SiO2 layer on the 4H-SiC(11-20) surface, C atom (bonded to 1 C at 1.37 Å and 2 Si at 1.78 Å; bonded to the added C; 7.3 Å into the 4H-SiC from the interface) at interstitial C (charge 0; spin moment 2 μB; 6.4 Å into the 4H-SiC from the interface) in a stack by HSE06 (remark: one small model of the interface) -> intrinsic-atomic-orbital (IAO) charge of C (ground state) -0.64 e